First-principles data

As2 Na2 Sr1 Zn1 [Pmc2₁] was studied in r²SCAN shifted to the HSE06 gap, where its index of refraction along a at a wavelength of 589 nm equals 3.73, its n_b(589 nm) equals 3.41 and its refractive index for 589 nm light polarised parallel to the c-axis equals 3.43.
Within r²SCAN+rVV10 shifted to the HSE06 gap, Br9 Fr3 Sb2 [P3̄m1] is found to have a refractive index at 589 nm (E ⊥ c) of 2.43 and a refractive index for 589 nm light polarised parallel to the c-axis of 2.44.
Within r²SCAN+rVV10 shifted to the HSE06 gap, C2H4O2 [Pna21] is found to have an index of refraction along a at a wavelength of 589 nm of 1.60, a n_b(589 nm) of 1.48 and a refractive index for 589 nm light polarised parallel to the c-axis of 1.52.
Within r²SCAN+U shifted to the HSE06 gap, Mo1 O7 P2 [P2₁] is found to have a refractive index n for 589 nm light polarised at 7° to the c axis of 1.85, a n_b(589 nm) of 1.97 and a refractive index at 589 nm nearly parallel to a* of 2.24.
AuSbS3 [P21/c] was studied in r²SCAN+rVV10 shifted to the HSE06 gap, where its refractive index n for 589 nm light polarised at 6° to the c axis equals 3.36, its n_b(589 nm) equals 3.91 and its refractive index at 589 nm nearly parallel to a* equals 4.20.
Within r²SCAN+rVV10 shifted to the HSE06 gap, Ca1 Eu1 Rb2 Sb2 [P4̄m2] is found to have a refractive index at 589 nm (E ⊥ c) of 2.65 and a refractive index for 589 nm light polarised parallel to the c-axis of 2.54.
Within r²SCAN+U+rVV10 shifted to the HSE06 gap, Br6 Co1 Zn2 [Ibam] is found to have an index of refraction along a at a wavelength of 589 nm of 1.90, a n_b(589 nm) of 1.87 and a refractive index for 589 nm light polarised parallel to the c-axis of 1.87.
N3 P1 Ti1 [P1̄] was studied in r²SCAN shifted to the HSE06 gap, where its refractive index n for 589 nm light polarised at 20° to the c axis equals 2.83, its n(589 nm) at 39° from the b axis equals 3.20 and its index of refraction at 589 nm along a principal axis tilted 32° from a equals 3.44.
Within r²SCAN+rVV10 shifted to the HSE06 gap, Na2Mg2(C2O4)3·2H2O [P21/c] is found to have a refractive index n for 589 nm light polarised at 8° to the c axis of 1.48, a n_b(589 nm) of 1.59 and a refractive index at 589 nm nearly parallel to a* of 1.61.
F6 Ga1 In1 V1 [P312] was studied in r²SCAN+U shifted to the HSE06 gap, where its refractive index at 589 nm (E ⊥ c) equals 1.63 and its refractive index for 589 nm light polarised parallel to the c-axis equals 1.62.
Within r²SCAN+rVV10 shifted to the HSE06 gap, Sb2Se2BrCl [P3m1] is found to have a refractive index at 589 nm (E ⊥ c) of 3.90 and a refractive index for 589 nm light polarised parallel to the c-axis of 3.26.
Within r²SCAN+rVV10 shifted to the HSE06 gap, Br8 K6 Sn1 [R3̄] is found to have a refractive index at 589 nm (E ⊥ c) of 1.84 and a refractive index for 589 nm light polarised parallel to the c-axis of 1.83.
K6Cd2O5 [Cm] was studied in r²SCAN shifted to the HSE06 gap, where its refractive index n for 589 nm light polarised at 47° to the c axis equals 1.76, its n_b(589 nm) equals 1.91 and its index of refraction at 589 nm along a principal axis tilted 37° from a equals 1.96.
Within r²SCAN+rVV10 shifted to the HSE06 gap, As1 Cs1 Mg4 Sb2 [P4/mmm] is found to have a refractive index at 589 nm (E ⊥ c) of 3.21 and a refractive index for 589 nm light polarised parallel to the c-axis of 3.11.
Within r²SCAN shifted to the HSE06 gap, Cl1 Ga1 O2 Sr1 [C2/m] is found to have a refractive index (589 nm, nearly ⊥ ab plane) of 1.74, a n_b(589 nm) of 1.77 and an index of refraction at 589 nm along a principal axis tilted 8° from a of 1.78.
Within r²SCAN+rVV10 shifted to the HSE06 gap, Au1 Ba6 P3 [P2₁/m] is found to have a refractive index n for 589 nm light polarised at 6° to the c axis of 2.67, a n_b(589 nm) of 3.05 and a refractive index at 589 nm nearly parallel to a* of 3.28.
SrCuSbS3 [P21/m] was studied in r²SCAN shifted to the HSE06 gap, where its index of refraction at 589 nm along a principal axis tilted 27° from a equals 3.04, its n_b(589 nm) equals 3.24 and its refractive index n for 589 nm light polarised at 40° to the c axis equals 3.27.
Within r²SCAN+rVV10 shifted to the HSE06 gap, C10H8N8Pt [C2/c] is found to have a refractive index n for 589 nm light polarised at 18° to the c axis of 1.73, an index of refraction at 589 nm along a principal axis tilted 24° from a of 2.17 and a n_b(589 nm) of 2.47.
Within r²SCAN+rVV10 shifted to the HSE06 gap, KLi2AcBi2 [P-3m1] is found to have a refractive index at 589 nm (E ⊥ c) of 4.52 and a refractive index for 589 nm light polarised parallel to the c-axis of 3.22.
Within r²SCAN shifted to the HSE06 gap, In2 O5 Pb1 [Cmcm] is found to have an index of refraction along a at a wavelength of 589 nm of 2.17, a n_b(589 nm) of 2.24 and a refractive index for 589 nm light polarised parallel to the c-axis of 2.36.
Within r²SCAN shifted to the HSE06 gap, O19 Sc2 Zr8 [P4̄m2] is found to have a refractive index at 589 nm (E ⊥ c) of 2.22 and a refractive index for 589 nm light polarised parallel to the c-axis of 2.15.
Within r²SCAN+rVV10 shifted to the HSE06 gap, Cl5 Cs2 F1 Si1 [I4mm] is found to have a refractive index at 589 nm (E ⊥ c) of 1.69 and a refractive index for 589 nm light polarised parallel to the c-axis of 1.67.
As2 Hf1 O7 [P2₁/c] was studied in r²SCAN shifted to the HSE06 gap, where its n_b(589 nm) equals 1.70, its refractive index (589 nm, nearly ⊥ ab plane) equals 1.71 and its index of refraction at 589 nm along a principal axis tilted 4° from a equals 1.72.
Ag2IBr [I-42d] was studied in r²SCAN+rVV10 shifted to the HSE06 gap, where its refractive index at 589 nm (E ⊥ c) equals 2.19 and its refractive index for 589 nm light polarised parallel to the c-axis equals 2.20.